Computed values

- SrPt₄P₆ in R3̄, No. 148: DFT (r2SCAN) V/N 17.4 Å³/atom